DFT results

Pb$_3$SnS$_4$ (Amm2), neutral Sn$_{\mathrm{S}}$ defect (next to 3 Pb and 2 Sn), 24 atoms per supercell, pure elements as reference by r²SCAN+rVV10 → defect formation energy 3.0 eV
Ta$_5$GaB$_2$ (Fmmm), neutral Ga$_{\mathrm{Ta}}$ defect (14-fold site), 32 atoms per supercell, pure elements as reference by PET-MAD-S 1.6 (machine-learned potential) → defect formation energy 1.4 eV
Mn$_2$CoAl$_3$ (P4/mmm), neutral Co$_{\mathrm{Mn}}$ defect, 24 atoms per supercell, pure elements as reference by vdW-DF2 (remark: doubtful: it includes the strain energy of another functional's geometry) → defect formation energy -0.1 eV
KCrS$_2$ (R3m), neutral K$_{\mathrm{i}}$ defect, 28 atoms per supercell, pure elements as reference by r2SCAN meta-GGA → defect formation energy 2.5 eV
CsPdO$_6$I (P312), neutral V$_{\mathrm{O}}$ defect, 27 atoms per supercell, pure elements as reference by MACE-MPA-0 (machine-learned potential) → defect formation energy 1.3 eV
W2Mo2GeSi7 (P4mm), neutral W vacancy (next to 4 Ge and 6 Si), 48-atom cell, from the pure elements by SevenNet-0 (machine-learned potential) → defect formation energy 1.8 eV
MgZr$_3$N (Cmcm), neutral Zr$_{\mathrm{Mg}}$ defect, 30 atoms per supercell, pure elements as reference by DFT (PBEsol) → defect formation energy 0.1 eV
Ni$_6$GaAl$_5$ (Cmmm), neutral V$_{\mathrm{Al}}$ defect (site 2 of 3), 36 atoms per supercell, pure elements as reference by optPBE-vdW (remark: doubtful: it includes the strain energy of another functional's geometry) → defect formation energy 2.0 eV